First-principles data

formula & symmetry & system & theory & remark & change in the relaxed work of separation per O atom (its segregation energy from the crystal to the new surface, negative if it embrittles) [eV] & relative change in the relaxed work of separation (from the pure crystal's) [%] & relaxed work of separation (both faces together) [J/m²] \\
\hline
cobalt (Co) & P6$_{3}$/mmc & cleavage through a sheet of interstitial O in the (0001) plane, 4.78 O per nm² or 1 per 4 primitive cells of the plane, neutral cell, cut between atomic planes 1.98 Å apart & r²SCAN+rVV10 on rescaled PBEsol geometries & not checked against measurements & -2.61 & -39.1 & 3.09 \\